Computed values

tetragonal Ti4NiAg in P4/mmm, #123 / rev-vdW-DF2 (remark: doubtful: it includes the strain energy of another functional's geometry) / ΔE_f: -0.20 eV/atom
orthorhombic CaPbAg4Ge2S8 in P222, #16 / PET-OMAD-S (machine-learned potential) / ΔE_f: -0.51 eV/atom
CrMnF6 in R-3 / DFT (PBEsol) / ΔE_f: -2.47 eV/atom
U3O8 in P-62m, started as P-62m / MACE-MPA-0 (machine-learned potential) / ΔE_f: -3.39 eV/atom [lab value: U3O8 (orthorhombic, Amm2): formation enthalpy -3574.8 kJ/mol (298 K)]
rhombohedral CdSiF6 in R-3, #148 / DFT (r2SCAN) / ΔE_f: -3.08 eV/atom
orthorhombic SrNi2Ga2 in Fddd, #70 / DFT (r2SCAN) / ΔE_f: -0.42 eV/atom
Gd6TaO12 in R-3 / SevenNet-l3i5 (machine-learned potential) / ΔE_f: -3.32 eV/atom
rhombohedral AuInSe2 in R-3m, #166 / RPA@r2SCAN (remark: doubtful: it includes the strain energy of another functional's geometry) / ΔE_f: -0.23 eV/atom
rhombohedral In6MoO12 in R-3, #148 / DFT (r2SCAN) / ΔE_f: -1.91 eV/atom
cubic NaTlMnH6 in F-43m, #216 / MACE-MPA-0 (machine-learned potential) (remark: not the ground state) / ΔE_f: 0.07 eV/atom
hexagonal NiGaO3 in P6_3/mmc, #194 / SCAN+rVV10 (remark: doubtful: it includes the strain energy of another functional's geometry) / ΔE_f: -1.57 eV/atom
hexagonal Zr3C in P6_322, #182 / DFT (r2SCAN) / ΔE_f: -0.48 eV/atom